Simulation summary

a-GeSe2, one CO2 molecule, at the transition state in the bottleneck of one simulation cell, centered 2.28 Å from the nearest atom of the unperturbed glass, shortest contact O···Se 3.00 Å
functional: r2SCAN+rVV10
remark: a learned potential made the glass
guest harm. vib. freq. (7th highest, glass fixed): 130 1/cm
guest harm. vib. freq. (8th highest, glass fixed): 100 1/cm

a-MgSiO3, one Kr atom, most favorable site in one cell, center to nearest glass atom 2.23 Å before insertion, shortest contact after insertion 2.92 Å for Kr–O, no thermal motion
functional: r2SCAN+rVV10
remark: a learned potential made the glass; bonds of the glass change
harmonic wavenumber ν̃ of the highest-frequency guest mode in a rigid glass matrix: 120 1/cm
harmonic vibrational frequency of the guest's 2nd highest mode with the glass atoms frozen: 100 1/cm
3rd highest harmonic normal-mode frequency of the gas species with the glass network fixed: 50 1/cm

amorphous Hf2Si2O5N2, one He atom, at one cell's lowest site, centred 2.75 Å from the nearest atom of the undisturbed glass, closest contact He to O 2.76 Å, at rest
functional: r2SCAN+rVV10
remark: a learned potential made the glass
harmonic wavenumber ν̃ of the highest-frequency guest mode in a rigid glass matrix: 190 1/cm
harmonic vibrational frequency of the guest's 2nd highest mode with the glass atoms frozen: 140 1/cm
3rd highest harmonic normal-mode frequency of the gas species with the glass network fixed: 80 1/cm

a-Sc2O3, one Ne atom, most favorable site in one cell, center to nearest glass atom 2.21 Å before insertion, shortest contact after insertion 2.28 Å for Ne–Sc, no thermal motion
functional: r2SCAN+rVV10
remark: a learned potential made the glass
harmonic wavenumber ν̃ of the highest-frequency guest mode in a rigid glass matrix: 340 1/cm
harmonic vibrational frequency of the guest's 2nd highest mode with the glass atoms frozen: 280 1/cm
3rd highest harmonic normal-mode frequency of the gas species with the glass network fixed: 140 1/cm

a-HfAl2O5, one N2 molecule, most favorable site in one cell, center to nearest glass atom 0.73 Å before insertion, shortest contact after insertion 2.30 Å for N–Hf, no thermal motion
functional: r2SCAN+rVV10
remark: a learned potential made the glass; bonds of the glass change; for the intact gas, which may also react with the glass; counted from a lower form of the glass
harmonic wavenumber ν̃ of the highest-frequency guest mode in a rigid glass matrix: 2470 1/cm
harmonic vibrational frequency of the guest's 2nd highest mode with the glass atoms frozen: 360 1/cm
3rd highest harmonic normal-mode frequency of the gas species with the glass network fixed: 330 1/cm
guest harm. vib. freq. (4th highest, glass fixed): 270 1/cm
guest harm. vib. freq. (5th highest, glass fixed): 240 1/cm
guest harm. vib. freq. (6th highest, glass fixed): 190 1/cm

a-Y2Si2O7, one H2O molecule, at one cell's bottleneck, in a ring of 3 Y, 3 Si and 6 O atoms, centred 1.67 Å from the nearest atom of the undisturbed glass, closest contact H to O 1.72 Å, at the transition state
functional: r2SCAN+rVV10
remark: a learned potential made the glass; for the intact gas, which may also react with the glass; a lower path may be missing
guest harm. vib. freq. (7th highest, glass fixed): 450 1/cm
guest harm. vib. freq. (8th highest, glass fixed): 350 1/cm

amorphous Si46N32C26H28 (SiCN:H, [H] = 21 at.%), one NH3 molecule, at one cell's bottleneck, in a ring of 7 Si, 2 C and 5 N atoms, centred 1.33 Å from the nearest atom of the undisturbed glass, closest contact H to H 1.70 Å, at the transition state
functional: r2SCAN+rVV10
remark: the glass is a bond-switching model; bonds of the glass change; for the intact gas, which may also react with the glass; counted from a lower form of the glass; a lower path may be missing
guest harm. vib. freq. (7th highest, glass fixed): 690 1/cm
guest harm. vib. freq. (8th highest, glass fixed): 560 1/cm
guest harm. vib. freq. (9th highest, glass fixed): 450 1/cm
guest harm. vib. freq. (10th highest, glass fixed): 300 1/cm
guest harm. vib. freq. (11th highest, glass fixed): 260 1/cm